DFT results

orthorhombic BaEr2NiO5 (space group Immm, no. 71) / hybrid DFT (HSE06) (remark: doubtful) / calculated band gap 2.57 eV
cubic ScIrCoIn (space group F-43m, no. 216) / vdW-DF / density of states within about 0.2 eV of the Fermi level 0.416 states/eV per atom / mean Fermi velocity 2.958 10⁵ m/s
orthorhombic Ca2AgSi3 (space group Fmmm, no. 69), As-for-Si substitution (site 2 of 2), 1 of 12 replaced / DFT (LDA) / density of states within about 0.4 eV of the Fermi level 0.266 states/eV per atom
monoclinic HgZn2Te3 (space group Cc, no. 9) / DFT (r2SCAN) / calculated smallest direct gap 0.922 eV
monoclinic Y3Sc3P2As3Sb (space group Cm, no. 8) / DFT-PBEsol / density of states within about 0.4 eV of the Fermi level 0.159 states/eV per atom / shear modulus (Hill average) 52.07 GPa / Young's modulus (Hill average) 129.8 GPa / highest zone-centre vibration of the computed cell 314.2 cm⁻¹ / energy of mixing from Sc6P2As3Sb and Y6P2As3Sb in the C2/m structure 27.05 meV/atom / Poisson's ratio (Hill average) 0.246
Sc3AgIn2 (space group P-3m1), Cd substituting for Ag, 1 in 6 / DFT (r2SCAN) / lattice constant a 4.971 Å / lattice constant c 12.18 Å / mean distance from the doped site to its 14 nearest neighbours 3.248 Å / change in volume per atom 0.393 %
orthorhombic MgCoAs (space group Pnma, no. 62), (010)-oriented surface, t_film = 9.8 Å / DFT (r2SCAN) / surface energy 1.24 J/m²
tetragonal IrRh5Pt4 (space group P4/mmm, no. 123), Au-for-Rh substitution (site 1 of 3), Au doping level: 5% / BEEF-vdW / density of states within about 0.4 eV of the Fermi level 1.597 states/eV per atom
triclinic AgAuS2 (space group P-1, no. 2), Zn-for-Ag substitution, 1 of 9 replaced / PBEsol+D3 / calculated gap between filled and empty levels 0.000 eV
orthorhombic Ta2O5 (space group Pmmn, no. 59), Pt-for-Ta substitution, Pt doping level: 25% / HLE17 (remark: doubtful: the moment doesn't fit the electron count, so bands are partly filled on this k-mesh) / net spin moment of the cell 1.286 μB / largest spin moment on one atom 0.630 μB
orthorhombic Mn2PtNi9 (space group Cmmm, no. 65), neutral vacancy on the Ni sublattice (site 3 of 4), 24-atom simulation cell, with respect to the elemental phases / rev-vdW-DF2 (remark: doubtful: it includes the strain energy of another functional's geometry) / defect formation energy 1.78 eV
hexagonal Y4InSnC2 (space group P-6m2, no. 187), neutral Sn interstitial, supercell size: 32 atoms / DFT-PBEsol / density of states within about 0.4 eV of the Fermi level 0.438 states/eV per atom